{"compound": "Ba3P4", "space_group": "#43", "method": "r²SCAN", "electron effective mass [electron masses]": 0.75}